{"compound": "Ba2TiO4", "space_group": "P21/c", "method": "AM05", "lattice constant a [Å]": 6.137, "lattice constant b [Å]": 7.645, "lattice constant c [Å]": 11.814, "cell angle β [degrees]": 117.33}